formula  space group  system  theory  remark  result
a-SiO2 surface at a coverage of 4.1 OH/nm²  -  band of the rock of CH3 bonded to Si (mixed with the antisymmetric Si-C stretch of CH3 bonded to Si; the 3rd highest in wavenumber of 3 such; one mode per cell) at the reacting site before the step O-H* + O-SiMe2(NMe2)* → (O)2SiMe2* + HNMe2 (earlier: SiMe2(NMe2)2 binds at O-H and loses NMe2 as HNMe2), 1.5 nm² cell  r²SCAN+rVV10  not checked against measurements; one small patch, and a learned potential made the glass  infrared intensity (per cell, field normal to the surface) 0.0 km/mol
α-alumina  -  missing aluminum atom (V_Al), net spin 3 μB at charge +2 and 2 μB at charge +1  HISS  the same atoms are lower as another defect  mass-weighted displacement ΔQ between the charge states (+2/+1) 1.60 amu^½ Å; largest displacement of an atom between the charge states (+2/+1) 0.17 Å
CHNH2(a) → NH2(a) + CH(a) on the ruthenium (0001) surface  -  -  harmonic transition-state theory on rev-vdW-DF2  this method missed its lab check on barriers  log10 of the forward rate constant in s⁻¹ (200 °C) 5.3; log10 of the forward rate constant in s⁻¹ (300 °C) 6.8; log10 of the forward rate constant in s⁻¹ (400 °C) 7.9; log10 of the backward rate constant in s⁻¹ (300 °C, per site at unit coverages) -0.8
mono-H-terminated Si(111), one H per top-layer Si  -  etch step (*Si)GeBr3 + Br(g) → *Si• + GeBr4(g) (Br• breaking the last Ge-Si back bond, from the Ge side), 1.15 nm² cell  HSE06-D3(BJ)//r²SCAN+rVV10  not checked against measurements  desorption energy of the gaseous product 0.62 eV
polar orthorhombic (Pca21) ZrO2 with Y on 3.12% of the cation sites and F on 1.56% of the anion sites  -  stress-free, one quasi-random Zr31YO63F cell, uniform polarization reversal with oxygen crossing the cation planes, through Pbcm  PBEsol  the same calculation in r2SCAN+rVV10 missed its lab check; real films switch at far lower fields  intrinsic coercive field from the path's steepest slope (forward) 14.3 MV/cm; intrinsic coercive field from the path's steepest slope (backward) 14.3 MV/cm
Zn adatom on Ta(110)  -  -  RPBE  the same calculation in r2SCAN+rVV10 missed its lab check on metal adatoms  adsorption energy from the free atom (negative if bound) -1.206 eV
additional C atom in a-Ta36Si14N50  -  in one cell, at the highest saddle of the easiest endless path, with nearby atoms Si 1.84, Ta 2.03, Ta 2.11, Ta 2.37 Å away, without zero-point energy  r2SCAN  not checked against measurements; for H in metallic glasses such barriers are mostly above the measured ones; a learned potential made the glass  activation energy of permeation (per atom, from diamond) 2.77 eV; activation energy of diffusion 2.73 eV
amorphous Si3N4 film surface with NH2 and NH site densities of 4.3 and 4.3 nm⁻², respectively  -  reaction Ru(tmm)(CO)3 → Ru(tmm)(CO)2* + CO (Ru(tmm)(CO)3 = tricarbonyl(trimethylenemethane)ruthenium) at a full inhibitor layer of acetylacetone (enol) (bound by Hacac + NH2* → C5H7O2* + NH3; 3.4 per nm²), less one molecule per cell,, 1.16 nm² cell  ωB97M-V//r²SCAN+rVV10  not checked against measurements; its edge-sharing tetrahedra may be unusually reactive; one patch of a glass that a learned potential made; the slab has a lower form  reaction energy (from the separated reactants to the adsorbed products) 0.87 eV; reaction energy (from the separated reactants to the separated products) 1.06 eV
O-site F in amorphous In-Ga mixed oxide ([In]:[Ga] = 1:5)  -  at an O site originally bonded to Ga at 1.89 Å, Ga at 1.93 Å, Ga at 2.06 Å, Ga at 2.28 Å  HSE06  a learned potential made the glass; not checked against measurements; one site in one model; includes a lasting rearrangement of the glass  reaction energy of filling the O vacancy (negative if favourable) (from ½F2, charge 0 when empty and +1 when filled, Fermi level at the conduction band minimum) -4.75 eV; reaction energy of filling the O vacancy (negative if favourable) (from ½F2, charge +2 when empty and +1 when filled, Fermi level at the conduction band minimum) -4.46 eV
XeF2 on clean anatase TiO2(101)  -  coverage 0.86 per nm², reacted: split into Xe (unbound) and 2 × F (on Ti), 2 Xe-F bonds opened  ωB97M-V//r²SCAN+rVV10  not checked against measurements; other products may be lower  reactive adsorption energy from the gas (negative if exothermic) -2.06 eV
InGaZnO4 with an amorphous structure  -  In atom (with a share of the trapped electrons; neighbours O at 2.20, 2.26, 2.30 and 2.33 Å; nearest metal Zn at 2.67 Å; 1.78 Å from the defect) at an O vacancy holding one H (charge -1; as H on metal; the missing O was bonded to 1 In, 1 Ga and 1 Zn; nearest metals In at 1.8 Å, Zn at 1.9 Å, Ga at 2.1 Å, In at 2.7 Å and In at 3.5 Å)  HSE06 ΔSCF on r²SCAN geometries  not checked against measurements; a learned potential made the glass; it may ionize in a larger cell; metals trap two of the electrons, and in HSE06 such forms are almost never as stable as charge +1; without the cell's charged background, about 0.2 eV higher per unit of positive charge  core-level In 3d binding-energy shift (relative to its element's mean in the defect-free film) -0.38 eV
gas-phase negative ion formation via e⁻ + InCl2(NSi2H6) → InCl(NSi2H6) + Cl⁻  -  -  CCSD(T)//ωB97X-D3(BJ)  not checked against measurements  thermochemical threshold energy at 0 K 0.27 eV
amorphous Si44N62H26 (a model of SiN:H at 20 at.% H concentration)  -  reaction Si-N + CH3OH → Si-OCH3 + H-N of one molecule with one Si-N bond, at one 1.76 Å bond picked as typical, with the attacked Si bonded to 4 N, and the leaving N to 3 Si at angles of 120° and 122° to the bond, at the transition state  r²SCAN+rVV10  the glass is a bond-switching model; the highest of 2 saddles; the attacked bond doesn't fully break; a higher saddle may lie on the way  Bader charge of the attacked Si 3.09 e; Bader charge of the leaving N -2.06 e; Bader charge of the molecule's O -1.32 e; Bader charge of the transferred H 0.48 e
amorphous InGaZnO_x (In/Ga/Zn molar ratio 4/1/1)  -  Ga atom (with a share of the trapped electrons; neighbours O at 1.91, 1.91 and 1.92 Å; nearest metal Zn at 2.44 Å; 2.84 Å from the defect) at interstitial H (charge -1; as a hydroxyl; nearest metals Zn at 2.3 Å, Ga at 2.5 Å, In at 2.5 Å, Zn at 2.7 Å and Ga at 2.8 Å)  r2SCAN  not checked against measurements; a learned potential made the glass; it may ionize in a larger cell; metals trap two of the electrons, and in HSE06 such forms are almost never as stable as charge +1; without the cell's charged background, about 0.2 eV higher per unit of positive charge; with the core hole its sign may differ  initial-state Ga 1s binding-energy shift (relative to its element's mean in the defect-free film) -0.13 eV; initial-state Ga 1s binding-energy shift (relative to the same atom without the defect) -0.28 eV
V_O in a-In-Ga-Zn-O (In:Ga:Zn = 3:1:2)  -  168-atom sample no. 1, Fermi level at the conduction band minimum, against ½O2  HSE06 (relaxed in HSE06)  a learned potential made the glass; not checked against measurements; corrected for the glass's own relaxation  lowest formation energy plus long-range migration barrier (charge +2) 2.52 eV
baddeleyite-type hafnium oxide  -  zirconium on the hafnium site (Zr_Hf), charge -1, spin 1/2, about C1 symmetry, nucleus: Zr with 7 O at 2.11 to 2.30 Å, part of the defect and with the most spin  PBEsol on HSE06 geometries  hardly checked against measurements for such a metal; the orbital term is left out, and may be large; the isotropic part lacks core polarization  axial ⁹¹Zr hyperfine coupling b (A∥ = a + 2b) -10.4 MHz
AlH3(N(CH3)3) adsorbed on Rh(111)  -  -  rev-vdW-DF2  -  zero-point energy change on adsorption 0.02 eV; net Bader charge on the adsorbate 1.17 e; work function change on adsorption (one adsorbate per 1.01 nm²) -2.50 eV; highest harmonic wavenumber of the adsorbate 3044 cm-1
amorphous InGaZnO_x (In/Ga/Zn molar ratio 2/1/2)  -  O atom (bonded to 4 In; 3.29 Å from the defect) at interstitial H (charge -1; as a hydroxyl; nearest metals Ga at 2.3 Å, In at 2.4 Å, In at 2.6 Å, Zn at 2.7 Å and In at 2.9 Å)  LAK on r²SCAN geometries  such values missed their lab check; a learned potential made the glass; metals trap two of the electrons, and in HSE06 such forms are almost never as stable as charge +1  quadrupole coupling C_Q of ¹⁷O -1.31 MHz
cubic molybdenum (Mo)  Im-3m, no. 229  native molybdenum interstitial (Mo_i), Mo-Mo dumbbell on Mo's site, oriented about ⟨22-1⟩  RPBE  not checked against measurements  formation energy 7.22 eV
cubic boron arsenide  F-43m, no. 216  missing arsenic atom (V_As), in its lowest form at each charge  r2SCAN  the same atoms are lower as another defect; not checked against measurements  transition level above valence band (+1/0) 0.50 eV; pressure coefficient of the transition level's height above the valence band (+1/0) -5 meV/GPa; pressure coefficient of the transition level's depth below the conduction band (+1/0) -2 meV/GPa
gas-phase reaction Fe(CO)4(NCMe) → Fe(CO)3(NCMe) + CO  -  NCMe: acetonitrile  PBE0-D3(BJ)  this method missed its lab check; a ground state's spin is unsure  bond dissociation enthalpy at 298 K 114.1 kJ/mol; reaction entropy at 298 K and 1 bar 192 J/(mol K)
180° domain wall on the (10-10) plane in wurtzite Al0.574Mg0.213Zr0.213N  -  the zigzag inversion boundary IDB*, one random arrangement of 216 sites  PBEsol on r²SCAN+rVV10 geometries  not checked against measurements; the path didn't fully converge  mean barrier for the wall to move one step, held flat 207 mJ/m²
polar orthorhombic (Pca21) ZrO2  -  (111) film at -1% biaxial strain  r²SCAN+rVV10  -  mean Bader charge of Zr 2.69 e; mean Bader charge of O -1.34 e
amorphous InGaZnO_x (In/Ga/Zn molar ratio 1/3/2)  -  O atom (bonded to 1 In, 1 Ga and 1 Zn; 3.62 Å from the defect) at interstitial H (charge -1; as a hydroxyl; nearest metals Ga at 2.4 Å, Zn at 2.7 Å, Ga at 2.9 Å, In at 3.1 Å and In at 3.2 Å)  LAK on r²SCAN geometries  such values missed their lab check; a learned potential made the glass; metals trap two of the electrons, and in HSE06 such forms are almost never as stable as charge +1; includes a lasting rearrangement of the glass  quadrupole coupling C_Q of ¹⁷O 4.84 MHz